[DFT-PBEsol] BiO5V (C2/c, #15): calculated direct gap Eg,dir = 0.926 eV
[PET-OMat-S (machine-learned potential)] LaFeC (P4/nmm): V/N = 17 Å³/atom